First-principles data

Formula, System, Functional, Remark, Result
"Si dangling bond backed by Si_2O, with added OH, in the interface region of Al2O3 on a Si(001) substrate", "0.6 Å into the Si from interface 1, the upper (001) face of Si against Al2O3", r²SCAN, "one site in one model; the site was built around H, so may be tight; a lower structure may be missing; not checked against measurements", "ΔE of passivation with O2 and H2 molecular references at E_F = E_midgap(Si), negative = exothermic -4.55 eV; passivation energy with H2O, releasing 1/2 H2 (negative if exothermic, Fermi level at Si midgap) -2.07 eV"
Si0.75Ge0.25(110)/SiO2 interface with Si0.75Ge0.25 pseudomorphically strained to Si, "Si dangling bond (backed by three Si, a centre of the Pb family) with added OH near the interface, 0.8 Å into the Si0.75Ge0.25 from interface 2", HISS, "one site in one model; the site was built around H, so may be tight; a lower structure may be missing; not checked against measurements", "passivation ΔE referenced to molecular O2 and H2, midgap Fermi level of Si0.75Ge0.25, negative if exothermic -4.17 eV; passivation energy ΔE_pass with H2O as precursor and 1/2 H2 as by-product (negative = exothermic), E_F at midgap of Si0.75Ge0.25 -1.41 eV"
O dangling bond (backed by one Si) with added OH near the interface of SiO2 on the polar faces of 4H-SiC, "3.3 Å into the amorphous SiO2 from interface 1, the Si face, (0001), of 4H-SiC against SiO2", HISS, "one site in one model; the site was built around H, so may be tight; a lower structure may be missing; not checked against measurements", "passivation reaction energy (negative if exothermic) exchanging atoms with O2 molecules and H2 molecules (Fermi level at mid-gap of 4H-SiC) -1.44 eV; H2O-based passivation reaction energy with 1/2 H2 by-product (negative if exothermic), Fermi energy at mid-gap of 4H-SiC 1.31 eV"